{"compound": "chalcopyrite LiGaTe2", "space_group": "#122", "system": "after r2SCAN+rVV10 structural relaxation", "method": "G0W0@r2SCAN", "theoretical smallest direct band-gap energy Eg,dir [eV]": 3.04, "observed": "band gap 2.31 eV (chalcopyrite)"}